{"formula": "trigonal Rh₃Si₂", "sg": "No. 164", "xc": "PBEsol", "electronic density of states near the Fermi level (within about 0.4 eV) [states/eV per atom]": 0.232}